Computed values

1. InAs1−xSbx (x = 0.3125)/GaSb (substrate: GaSb(001)): HSE06 + SOC (remark: a layer has next to no gap) hole barrier from the first layer into the second -0.215 eV, computed second layer's gap 0.589 eV
2. SrTiO3/BiAlxSc1−xO3 (x = 0.25) (substrate: KTaO3(001)): a dielectric-dependent hybrid + SOC hole barrier from the first layer into the second -0.434 eV, computed first layer's gap 3.371 eV, computed second layer's gap 3.260 eV
3. BaSnO3/KTaxSb1−xO3 (x = 0.25) (substrate: SrHf0.5Sn0.5O3(001)): a dielectric-dependent hybrid + SOC hole barrier from the first layer into the second -0.271 eV, computed first layer's gap 3.361 eV, computed second layer's gap 2.427 eV
4. InP/Hg0.3125Cd0.6875S0.5625Se0.4375 (substrate: InP(110)): HSE06 + SOC hole barrier from the first layer into the second 0.278 eV, computed first layer's gap 1.384 eV, computed second layer's gap 1.110 eV